formula & case & functional & remark & static dielectric constant perpendicular to c at fixed strain & static dielectric constant along c at fixed strain \\
\hline
wurtzite AlN with Mg on 16.7% of the cation sites and Hf on 16.7% of the cation sites & (0001) film at 0% biaxial strain, one quasi-random Al32Mg8Hf8N48 cell & r2SCAN+rVV10 & not checked against measurements & 8.90 & 11.94 \\
Li/Hf co-substituted wurtzite GaN with cation-site fractions of 12.5% Li and 25% Hf & cell and ions relaxed to zero stress, single Ga$_{30}$Hf$_{12}$Li$_{6}$N$_{48}$ SQS cell & LDA & not checked against measurements & 10.97 & 18.33 \\